Computed values

According to PBEsol+D3(BJ), Mg2SnSiO6 (space group R3) (+1.5% biaxial strain in the (0001) plane) has a volume of 10 Å³/atom.